Q: What does r2SCAN+rVV10 give for orthorhombic MgP2 in Pna21?
A: The shear modulus is 24 GPa and the E-modulus is 63 GPa.

Task: estimate the r2SCAN+rVV10 result for K3BaHf2W2O12 in P-4m2.
Answer: shear modulus 119 GPa and E-modulus 297 GPa

Q: What does r2SCAN+rVV10 give for cubic PdIn in P213?
A: The shear modulus is 38 GPa and the E-modulus is 105 GPa.

Q: What does r²SCAN give for monoclinic Co3Mn10N13 in C2/m?
A: The shear modulus is 132 GPa and the E-modulus is 334 GPa.

Task: estimate the r2SCAN+rVV10 result for monoclinic NaAgAl2O4 in P21.
Answer: shear modulus 41 GPa and E-modulus 108 GPa

Task: estimate the r2SCAN+rVV10 result for Ga2Te5 in C2/m.
Answer: shear modulus 14 GPa and E-modulus 35 GPa

Task: estimate the r2SCAN+U result for monoclinic Ag2NiO3 in C2/m.
Answer: shear modulus 35 GPa and E-modulus 96 GPa

Task: estimate the r2SCAN+rVV10 result for monoclinic Ca2SnGeTe4 in Cm.
Answer: shear modulus 21 GPa and E-modulus 53 GPa

Q: What does r2SCAN+rVV10 give for orthorhombic Hf3O2S4 in Pnnm?
A: The shear modulus is 54 GPa and the E-modulus is 136 GPa.

Task: estimate the r²SCAN result for monoclinic Ag4AsPSe6 in Cm.
Answer: shear modulus 13 GPa and E-modulus 35 GPa

Q: What does PBEsol give for cubic LaO in Fm-3m?
A: The shear modulus is 68 GPa and the E-modulus is 177 GPa.

Q: What does r²SCAN give for Fe3Ni in Fm-3m?
A: The shear modulus is 92 GPa and the E-modulus is 238 GPa.

Q: What does r2SCAN+U give for SrMn(CO3)2 in P-1?
A: The shear modulus is 32 GPa and the E-modulus is 85 GPa.

Task: estimate the r²SCAN result for rhombohedral Mg2Pt3O8 in R-3m.
Answer: shear modulus 43 GPa and E-modulus 116 GPa

Task: estimate the r²SCAN result for monoclinic CdZnSb2 in P21/c.
Answer: shear modulus 27 GPa and E-modulus 69 GPa

Task: estimate the r²SCAN result for monoclinic GePN3 in Cc.
Answer: shear modulus 93 GPa and E-modulus 221 GPa